First-principles data

Q: What does r2SCAN, against HSE06's band edges give for N_O in Li4Ba6Sr6Ag2Sc6Hf3O24Te6 in F222, orthorhombic?
A: The deepest defect level measured from the nearest band edge is 0.47 eV and the dopant acceptor level above the VBM is 0.47 eV.

Q: What does r2SCAN+rVV10, against HSE06's band edges give for H_i in Ge2P2Se6 in P21/c, monoclinic?
A: The deepest defect level measured from the nearest band edge is 1.06 eV, the depth of the donor charge transition level from the CBM is 1.12 eV, the acceptor level above the VBM is 1.06 eV and the ΔE_form(H_i, q = +1) at the VBM is 0.30 eV.